DFT results

Task: estimate the B2GP-PLYP-D3(BJ)//ωB97X-D3(BJ) result for the splitting of a free ReCl5 molecule into neutral ReCl4 and Cl fragments (remark: not checked against measurements).
Answer: bond cleavage energy at 0 K 2.80 eV

Task: estimate the PBE0-D3(BJ)//ωB97X-D3(BJ) result for the gas-phase dissociation ZrMeF2 → ZrMeF + F (remark: not checked against measurements; a ground state's spin is unsure).
Answer: bond cleavage energy at 0 K 6.79 eV

Task: estimate the ωB97M-V//ωB97X-D3(BJ) result for the gas-phase dissociation WOCl4(NCMe) → WOCl4 + MeCN (NCMe: acetonitrile) (remark: not checked against measurements).
Answer: bond cleavage energy at 0 K 0.70 eV

Task: estimate the PBE0-D3(BJ)//ωB97X-D3(BJ) result for the gas-phase dissociation c-C4F8O → C4F7O (SMILES F[C]1OC(F)(F)C(F)(F)C1(F)F) + F (parent molecule: octafluorotetrahydrofuran) (remark: not checked against measurements).
Answer: bond cleavage energy at 0 K 5.01 eV

Task: estimate the r2SCAN-D4//ωB97X-D3(BJ) result for the gas-phase dissociation SiH3(CH2tBu) → SiH2(CH2tBu) + H (remark: not checked against measurements).
Answer: bond cleavage energy at 0 K 3.71 eV

Q: What does B2GP-PLYP-D3(BJ)//ωB97X-D3(BJ) give for the gas-phase dissociation TeBr → Te + Br (remark: not checked against measurements)?
A: The bond cleavage energy at 0 K is 2.18 eV.

Task: estimate the CCSD(T)//ωB97X-D3(BJ) result for the splitting of a free NFBr2 molecule into neutral NFBr and Br fragments (remark: not checked against measurements).
Answer: bond cleavage energy at 0 K 1.15 eV

Task: estimate the ωB97M-V//ωB97X-D3(BJ) result for the gas-phase dissociation Hf(NMe2)(OH)2 → Hf(NMe2)(OH) + OH (remark: not checked against measurements).
Answer: bond cleavage energy at 0 K 5.41 eV

Q: What does ωB97M-V//ωB97X-D3(BJ) give for the gas-phase dissociation SiH2(OMe)2 → SiH2(OMe) + OCH3 (remark: not checked against measurements)?
A: The bond cleavage energy at 0 K is 5.02 eV.

Task: estimate the B2GP-PLYP-D3(BJ)//ωB97X-D3(BJ) result for the gas-phase dissociation NbO(OMe) → NbO + OCH3 (remark: not checked against measurements).
Answer: bond cleavage energy at 0 K 4.26 eV

Task: estimate the CCSD(T)//ωB97X-D3(BJ) result for the gas-phase dissociation SeEtF → SeEt + F (remark: not checked against measurements).
Answer: bond cleavage energy at 0 K 3.49 eV

Q: What does CCSD(T)//ωB97X-D3(BJ) give for the reaction AlH(OH)2(g) → AlH(OH)(g) + OH(g) (remark: not checked against measurements)?
A: The bond cleavage energy at 0 K is 5.58 eV.